First-principles data

Formula, Symmetry, Theory, V/N [Å³/atom]
Ni3PtSiGe3, "Pm, no. 6", PBE, 14.2
Sn2NbTe6, "C2/m, no. 12", PBEsol, 29.3